1. Cs8AuTl3In5Ga3 (No. 148): r²SCAN+rVV10 total magnetic moment per atom 0.00 μB/atom